DFT results

crystal & symmetry & case & method & remark & result & experimental value \\
\hline
Cu$_2$AgTaSSe$_3$ & Cm & - & GGA-PBEsol & - & longitudinal wave velocity of the polycrystalline aggregate 3.192 km/s; aggregate shear-wave velocity V$_S$ 1.817 km/s; elastic-constant Debye temperature T$_D$ 210.2 K & - \\
ordered W$_{0.5}$Mo$_{0.5}$Se$_{0.5}$Te$_{1.5}$ & Pmn2$_1$ & sheet, 1 ML & rVV10 & - & CBM effective mass 0.49 mₑ & - \\
ordered Sn$_{0.25}$Si$_{0.25}$Ge$_{0.5}$ & P3m1 & Bi substituting for Sn (site 1 of 4), substituted fraction x = 1/12 & DFT-LDA & doubtful & net spin magnetisation per cell 0.000 μB; maximum site-projected spin moment 0.000 μB & - \\
CaVAs2O8 & C2/m & (100) surface, 4.0 Å film & r²SCAN & - & electron affinity (EA) 6.18 eV & - \\
Li$_3$MoO$_3$F$_3$ & R3 & - & CHGNet 0.3.0 (machine-learned potential) & - & K$_0$ 48 GPa & - \\
La$_4$Cu$_2$O(100) surface & I4/mmm & 12.3 Å thick & HISS & - & DOS near E$_F$ (about ±0.2 eV) 0.706 states/eV per atom & - \\
YCuS2 & P3m1 & (11-20) surface, 5.8 Å film & GGA-PBEsol & - & theoretical energy band gap 1.15 eV & - \\
TiN$_3$Cl$_3$ & P$\bar{1}$ & - & HSE06+D3(BJ) & - & theoretical largest eigenvalue gap in the neighborhood of the Fermi level 3.566 eV; theoretical HOMO-LUMO energy gap ΔE$_{HL}$ 3.566 eV & - \\
BaGa$_2$B$_2$O$_7$ & Cmcm & - & GW (G0W0 from r²SCAN) & - & theoretical largest eigenvalue gap in the neighborhood of the Fermi level 6.732 eV; theoretical HOMO-LUMO energy gap ΔE$_{HL}$ 6.732 eV & - \\
WIr8 & I4/mmm & (001) surface, 5.8 Å film & r²SCAN+SOC & - & vacuum work function 5.28 eV & - \\
BaCa2Au2 & Cmc21 & (010) surface, 14.6 Å film & r²SCAN & - & mean NN distance 3.030 Å; height difference between the highest and lowest nuclei in the film 13.52 Å; smallest interatomic separation 2.839 Å & - \\
CaAl$_2$SiO$_6$ & Cc & Cd substituting for Al (4-fold site), substituted fraction x = 1/8 & r²SCAN+D3(BJ) & - & net spin magnetisation per cell 1 μB; maximum site-projected spin moment 0.610 μB & - \\
Rh$_5$Sn$_3$ & Cmmm & - & r²SCAN & - & lattice parameter a 7.337 Å; cell length b 8.414 Å; c-axis lattice parameter 4.139 Å & - \\
Pt$_4$CuSn(010) surface & C2/m & 9.4 Å thick & r²SCAN & - & DOS near E$_F$ (about ±0.2 eV) 0.601 states/eV per atom & - \\
Ba$_8$Ca(100) surface & I4/mmm & 6.4 Å thick & vdW-DF-cx & - & DOS near E$_F$ (about ±0.2 eV) 1.598 states/eV per atom & - \\
Pt$_2$Cu(001) surface & I4/mmm & 11.2 Å thick & LDA+SOC & - & vacuum work function 6.03 eV & - \\
ordered GaP$_{0.2}$As$_{0.4}$Sb$_{0.4}$(010) surface & Cm & 8.2 Å thick & PBEsol+D3(BJ) & - & electron affinity (EA) 3.86 eV & - \\
Ca$_3$Pd$_2$Ag$_7$ & R$\bar{3}$m & Co substituting for Pd, x_Co = 16.7% & r²SCAN & doubtful: the cells may be in different spin or electronic states, so their differences needn't come from the stated change & DOS near E$_F$ (about ±0.4 eV) 0.393 states/eV per atom; spin polarization near E$_F$ -1.59 %; net spin magnetisation per cell 2.032 μB; maximum site-projected spin moment 2.051 μB & - \\
Zr$_3$Pd$_4$SbPAs$_2$ & Fmm2 & - & GGA-PBEsol & - & atomic volume 20.2 Å³ per atom & - \\
In$_2$Al$_5$Sb$_7$ & Imm2 & neutral Al vacancy (site 2 of 3), 28-atom cell, μ$_i$ = μ$_i$(pure element) & PET-OMat-S (machine-learned potential) & - & formation energy E$_f$ 2.27 eV & - \\
pyrite-type PbO2 & Pa-3 & Ge substituting for Pb, 25% Ge & r²SCAN & - & theoretical largest eigenvalue gap in the neighborhood of the Fermi level 1.650 eV; theoretical HOMO-LUMO energy gap ΔE$_{HL}$ 0.031 eV & undoped PbO2 (β, P42/mnm): optical gap = 1.7 eV \\
WNi$_7$ & P$\bar{6}$m2 & Mn substituting for Ni (site 3 of 3), substituted fraction x = 1/21 & vdW-DF-cx & doubtful: it includes the strain energy of another functional's geometry & substitutional energy 0.35 eV & - \\
Sc$_{12}$ZnIn$_3$ & P4/mmm & Pb substituting for In (site 2 of 2), substituted fraction x = 1/6 & optB88-vdW & - & DOS near E$_F$ (about ±0.4 eV) 1.456 states/eV per atom & - \\
ordered Mg$_{0.5}$Cd$_{0.125}$Zn$_{0.375}$O & P3m1 & neutral O vacancy (site 2 of 8), 48-atom supercell & DD-r²SCANH & - & theoretical largest eigenvalue gap in the neighborhood of the Fermi level 3.470 eV; theoretical HOMO-LUMO energy gap ΔE$_{HL}$ 3.470 eV & - \\
NbCuSn(010) surface & Pnma & 3.9 Å thick & optB88-vdW & - & DOS near E$_F$ (about ±0.2 eV) 0.674 states/eV per atom & - \\
ordered In$_{0.375}$Ga$_{0.25}$Al$_{0.375}$As & Cm & Ge substituting for Al (site 1 of 3), substituted fraction x = 1/9 & r²SCAN+D3(BJ) & doubtful & substitutional energy 1.91 eV & - \\
Ba$_5$ZnIn$_2$(010) surface & Pbam & 7.1 Å thick & GGA-PBEsol & - & vacuum work function 2.21 eV & - \\
RbZnP & P63/mmc & - & r²SCAN+D4 & - & theoretical energy band gap 1.12 eV & - \\
ZnCrPO$_5$ & P$\bar{1}$ & neutral Zn vacancy, 32-atom cell, μ$_i$ = μ$_i$(pure element) & r²SCAN+rVV10 & doubtful: it includes the strain energy of another functional's geometry & formation energy E$_f$ 3.39 eV & - \\
NiCo$_2$Pd & P3m1 & - & PET-OMat-S (machine-learned potential) & - & atomic volume 12.1 Å³ per atom & - \\
Rh$_3$Bi$_2$S$_2$ & I2$_1$3 & Br substituting for S, substituted fraction x = 1/8 & optB86b-vdW & doubtful: it includes the strain energy of another functional's geometry & substitutional energy 0.78 eV & - \\
Pt$_4$Ni & I4/m & - & DFT-LDA & - & DOS near E$_F$ (about ±0.2 eV) 1.877 states/eV per atom; spin polarization near E$_F$ -19.99 %; maximum site-projected spin moment 0.574 μB & - \\